loss of one H atom from adsorbed CH₃CH₂I to the Rh(111) surface, leaving CH₃CHI* and H*, at a CH₂CHCH₂ precoverage of 3.0 per nm², 1.01 nm² cell | optB88-vdW//rev-vdW-DF2 (remark: the same calculation in rev-vdW-DF2 missed its lab check on clean surfaces' barriers; the barrier may be too high, as the path starts above the reactants' lowest state; any barrier to entering the layer is left out) | energy of the transition state relative to the gas-phase reactant: 0.06 eV
zincite (ZnO), In incorporated on the Zn sublattice adjacent to H in an interstitial position, net spin 1 μB at charge +1 and 0 μB at charge 0, in a metastable form at charge 0 | r2SCAN meta-GGA (remark: one charge is never the lowest (negative U); the pair isn't bound at some charges; one charge would lose its carrier to a band; such values missed their lab check) | relaxation energy (charge +1, from the geometry of charge 0): 0.54 eV | Huang Rhys factor (charge +1, from the geometry of charge 0): 48 | effective phonon energy (charge +1, along the +1/0 configuration coordinate): 7 meV | effective phonon energy (charge 0, along the +1/0 configuration coordinate): 19 meV | emission width at 0 K (hole capture at charge 0): 0.36 eV
transition state of the gas-phase abstraction Ti(CH3CH(CH3)O)4 + H → Ti(CH3CH(CH2)O)(CH3CH(CH3)O)3 + H2, doublet path | ωB97X-D3(BJ) | magnitude of the imaginary frequency: 1304 cm-1 | total Hirshfeld charge on the first reactant's atoms: 0.01 e | net spin population on the first reactant's atoms: 0.65
the transition state of the gas-phase protolysis MoO2I2 + HN(CH3)2 → MoO2(N(CH3)2)I + HI, singlet path | ωB97X-D3(BJ) | magnitude of the imaginary frequency: 615 cm-1 | total Hirshfeld charge on the first reactant's atoms: -0.21 e
180-degree domain wall lying in (010) in ferroelectric Pca21 Zr₀.₉₂₉Ce₀.₀₇₁O₂, with the tetragonal pattern reversed and the polar layers in register, which is locally Pbca, one random arrangement of 168 sites | HSE06 on r2SCAN+rVV10 geometries (remark: not checked against measurements) | wall energy: -3 mJ/m²
O vacancy in amorphous In–Ti–O with a cation ratio In:Ti of 5:1 | DD-PBE0 (remark: a learned potential made the glass; not checked against measurements) | standard deviation over sites of the lowest single-hop barrier (charge +2, the vacancy moves): 0.34 eV
rutile GeO₂ (space group P4₂/mnm, no. 136), Nb incorporated on the Ge sublattice adjacent to a vacancy on the Ge sublattice, in the lowest form on its migration path | r2SCAN meta-GGA (remark: a rival form or path lies close; not checked against measurements) | relaxation volume (charge -3, Fermi level at the valence band top): 15.0 Å³ | relaxation volume (charge -3, Fermi level at the conduction band bottom): -9.6 Å³
a-InGaZnO₄ (cooling rate 270 K/ps), O atom (bonded to 1 Ga and 2 Zn; to 1 Ga and 3 Zn without the defect; 3.12 Å from the defect) at an O vacancy with one H 3.6 Å away (charge -1; as H on metal; the missing O was bonded to 2 In and 1 Ga; the metals nearest to the vacant site are Zn at 1.5 Å, In at 1.9 Å, Zn at 2.1 Å, Zn at 2.6 Å and Ga at 3.0 Å) | LAK on r2SCAN geometries (remark: such values missed their lab check; a learned potential made the glass; metals trap two of the electrons, and in HSE06 such forms are almost never as stable as charge +1; includes a lasting rearrangement of the glass; the sign means little, as η is near 1) | quadrupole coupling C_Q of ¹⁷O: -3.54 MHz
(101) surface of α-cristobalite SiO₂ with 4.9 Q³ silanols per nm², reaction O-Al(iBu)2* + NH3 → O-Al(iBu)(NH2)* + isobutane (co-reactant's ligand exchange; following O-H* + Al(iBu)3 → O-Al(iBu)2* + isobutane; the grafted Al is bonded to one O and one OH of the surface), 1.63 nm² cell | RPBE//r2SCAN+rVV10 (remark: r2SCAN+rVV10 missed its lab check on barriers; a barrierless path may exist) | activation barrier (from the adsorbed state): 0.91 eV | transition-state energy (relative to the separated reactants): 0.20 eV | reverse barrier (from the adsorbed products): 0.68 eV
gaseous Ga(tBu)3, name: tris(tert-butyl)gallium | G0W0@ωB97X-D3(BJ)//ωB97X-D3(BJ) (remark: not checked against measurements) | binding energy of occupied level 8 (counted from the highest, with levels of like energy grouped): 14.6 eV | binding energy of occupied level 9 (counted from the highest, with levels of like energy grouped): 15.0 eV | binding energy of occupied level 10 (counted from the highest, with levels of like energy grouped): 15.3 eV | binding energy of occupied level 11 (counted from the highest, with levels of like energy grouped): 16.2 eV | binding energy of occupied level 12 (counted from the highest, with levels of like energy grouped): 17.7 eV | binding energy of occupied level 13 (counted from the highest, with levels of like energy grouped): 18.1 eV
HF₂⁻ attack on a SiH₂(GeH₃)-GeH₃ cluster representing SiGe with Si–Ge bond rupture in aqueous medium, 6 further explicit waters, etchant at 1 mol/L, associative path | LC-ωPBE-D3(BJ)/SMD//B3LYP-D4 (remark: this method missed its lab check; rough, as its top isn't a saddle; ωB97M-V's barriers for Ge and SiGe are far above those from measured etch rates) | Gibbs energy barrier at 25 °C (largest rise from the reactants or any minimum reached first): 106.0 kJ/mol | log10 of the Eyring rate per bond in s⁻¹ (25 °C, 1 mol/L of etchant): -5.8
near-interface Si dangling bond with two Si and one Ge back-bonds at SiO₂ on Si-strained Si₀.₅Ge₀.₅(001), 0.8 Å into the Si0.5Ge0.5 from interface 2, total charge 0, reaction: Si-H + HF → Si-F + H2 | RPBE (remark: one path at one site in one model; not checked against measurements) | energy of the transition state relative to the neutral passivated site alone and HF in the gas: 1.78 eV | energy of the final state relative to the neutral passivated site alone and HF in the gas: 0.22 eV | reaction energy from separated reactants to separated products: -0.67 eV
gas-phase dissociative electron attachment e⁻ + PdCp2 → PdCp⁻ (rearranged) + Cp | r2SCAN-D4//ωB97X-D3(BJ) (remark: not checked against measurements; a ground state's spin is unsure) | thermochemical threshold energy at 0 K: 1.35 eV
clean Al(110) surface after addition of 6.7 F/nm², recoil ejection of AlF from the surface, kick along the outward normal to the group AlF as a whole with ligands that it shared with its neighbours, which has 7 Al-Al and 1 F-Al bonds to the surface and whose Al lies 3.85 Å below the highest atom, 0.90 nm² cell at 0 K, one trajectory after a recoil of 4.446 eV | r2SCAN molecular dynamics | rise of the AlF (at 13.79 fs): 0.57 Å | rise of the AlF (at 26.03 fs): 1.01 Å | rise of the AlF (at 47 fs): 1.54 Å | rise of the AlF (at 79.69 fs): 2.02 Å | rise of the AlF (at 128.72 fs): 2.51 Å | rise of the AlF (at 171.22 fs): 3.01 Å
hexagonal GaN, Au in an interstitial position, charge +2, spin 1/2, about Cs symmetry, nucleus: Ga with 4 N at 1.90 to 2.01 Å and 1 Ga at 2.73 Å, 5.69 Å from the atom with the most spin | PBEsol on HSE06 geometries (remark: the isotropic part lacks core polarization) | isotropic ⁶⁹Ga hyperfine coupling a: -4.87 MHz | axial ⁶⁹Ga hyperfine coupling b (A∥ = a + 2b): -0.32 MHz
polar orthorhombic (Pca21) HfO₂ with Sr on 3.12% of the cation sites and W on 3.12% of the cation sites, stress-free, one quasi-random Hf30SrWO64 cell, single domain, axis 1 the long one and 3 along the polarization as counted from fluorite | DFT (PBEsol) (remark: not checked against measurements) | elastic constant C11: 351 GPa | elastic constant C22: 380 GPa | elastic constant C33: 366 GPa | elastic constant C23: 127 GPa | elastic constant C13: 107 GPa | elastic constant C12: 139 GPa